Computed values

When Si<sub>3</sub>B<sub>4</sub>O<sub>12</sub> (space group F-43c) is calculated with r2SCAN+rVV10, the density ρ is 1.87 g/cm3, the energy relative to competing phases is 64 meV atom⁻¹ and the cohesion energy is 6.59 eV per atom.
When Pt<sub>5</sub>AsSe<sub>3</sub> (space group Pc) is calculated with DFT-r2SCAN, the density ρ is 12.73 g/cm3, the energy relative to competing phases is 5 meV atom⁻¹, the cohesion energy is 4.69 eV per atom and the DOS at E<sub>F</sub> is 0.34 per eV per atom.
We ran r2SCAN+rVV10 on Na2Cu2TiSe4 (space group P42/mcm) and found that its density ρ is 4.49 g/cm3, its energy relative to competing phases is 25 meV atom⁻¹ and its cohesion energy is 3.88 eV per atom.
We ran DFT-r2SCAN on GaBe<sub>2</sub>CuTe<sub>4</sub> (space group I-42m) and found that its density ρ is 5.51 g/cm3, its energy relative to competing phases is 19 meV atom⁻¹ and its cohesion energy is 3.31 eV per atom.